{"formula": "CoAlCrBSe6", "sg": "P3", "xc": "r2SCAN+rVV10", "ΔE_f [eV atom⁻¹]": -0.55}
{"formula": "TeSe2", "sg": "P-3m1", "xc": "r2SCAN+rVV10", "G [GPa]": 19, "modulus of elasticity [GPa]": 47}
{"formula": "In3O5", "sg": "P-1", "xc": "r2SCAN meta-GGA", "mass per unit volume [g/cc]": 6.59, "formation energy with respect to competing phases [meV/atom]": 84, "energy of cohesion [eV atom⁻¹]": 4.33}
{"formula": "MgMnN2", "sg": "Pnma", "xc": "r2SCAN meta-GGA", "mass per unit volume [g/cc]": 4.14, "formation energy with respect to competing phases [meV/atom]": 211, "energy of cohesion [eV atom⁻¹]": 4.27}